Calculated properties

surface reaction POF$_{3}$_ads → PF$_{3}$_ads + O_ads on single-crystal Ru(0001) / optB88-vdW//rev-vdW-DF2 (remark: not checked against measurements) / reaction energy (each species adsorbed separately) -1.15 eV